thermal ALD of iridium films on Ir(100) from the β-diketonate precursor Ir(acac)(CO)₂ with NH₃ as the second reactant (doses: 10 Pa for 2 s then 100 Pa for 10 s, with 5 s purges, acac: acetylacetonate) was studied in a mean-field microkinetic model on rev-vdW-DF2 (worse than guessing on published processes) (remark: this model missed its lab check; the model has no sink for the precursor's carbon, so any that stays limits growth; saturation is unsure, as dense layers rebuild the surface; rests on which adsorbates are assumed to crowd each other; the precursor may go on decomposing, so the real window may end far lower; the film may be impure), where its lowest temperature of the ALD window (scanned from 50 to 400 °C) equals 350 °C.